Simulation summary

[r2SCAN] TlGaO2 (Ima2, no. 46): electron effective mass m* = 0.50 m0
[PBEsol] Rb2K2CdBi2 (R-3m), +2% biaxial strain in the (10-10) plane (remark: doubtful: the gap is so narrow that the bands may be inverted): electron effective mass m* = 0.17 m0